With LAK with a full core hole on r2SCAN geometries, we obtain for an O atom (neighbours Ga at 1.81 Å (which has 4 O), In at 2.09 Å (5 O), In at 2.15 Å (5 O), Zn at 2.37 Å (5 O)) in amorphous InGaZnO4 of low density (5.53 g/cm³) (defect-free, quenched sample 8, 1 eV broadening, energy scale calibrated to ZnO's measured peak) (remark: not checked against measurements; a learned potential made the glass) a X-ray absorption cross-section σ at O K-edge peak 1 of 2 of 0.77 Mb and a maximum cross-section σ_max of O K-edge absorption peak 2 of 2 of 0.96 Mb.